First-principles data

* triclinic K2PbO2 (space group P-1), nitrogen on the oxygen site (site 1 of 4), 1/16 substitution: PBEsol calculated gap between the highest occupied and lowest unoccupied levels 0.474 eV
* rhombohedral MgLa2HfO6 (space group R-3): HSE06 calculated band gap 6.31 eV
* tetragonal CaMgAu2 (space group P4/mmm), (110) facet, film thickness 9.7 Å: PET-OMAD-S (machine-learned potential) γ_surf 0.64 J/m²
* WCo2Ni (space group I-4m2), (100) surface, 3.5 Å film: PBEsol+SOC total magnetic moment per atom 0.70 μ_B/atom
* orthorhombic NaIn2I3 (space group Immm), (001) facet, film thickness 7.2 Å: TM calculated band gap 1.66 eV
* monoclinic ordered Sn0.4Ge0.2Si0.4 (space group C2/m), (100) facet, hydrogen-terminated film, 10.4 Å thick: LDA (remark: doubtful: it includes the strain energy of another functional's geometry) surface formation energy with respect to the bulk and H2 molecules 0.169 J/m²
* trigonal HfTaCN (space group P3m1), boron on the carbon site, 1/9 substitution: HSE06 electronic density of states near the Fermi level (within about 0.4 eV) 0.130 states/eV per atom
* monoclinic Y8P4Se3 (space group C2/m), neutral yttrium monovacancy (next to 3 P and 2 Se), supercell of 30 atoms: HSE06 electronic density of states near the Fermi level (within about 0.4 eV) 0.276 states/eV per atom
* monoclinic ordered Ge0.625Si0.375 (space group Pm), neutral silicon monovacancy (site 2 of 3), Ge-rich limit, 32-atom supercell: r2SCAN formation energy E_f 3.14 eV
* rhombohedral SrMgPd4Sn2 (space group R-3m), (11-20) facet, film thickness 4.5 Å: HSE06 calculated band gap 0.00 eV
* trigonal KAgHfF6 (space group P312), neutral interstitial helium, relative to the pure elements, supercell of 27 atoms: r2SCAN formation energy E_f 0.05 eV
* tetragonal Fe2Ge (space group I4/mmm): HISS total magnetic moment per atom 1.93 μ_B/atom